Simulation summary

CaSnF2I2 [P4mm], nanosheet, N = 2 layers; DFT-LDA; cleavage energy 0.18 J/m^2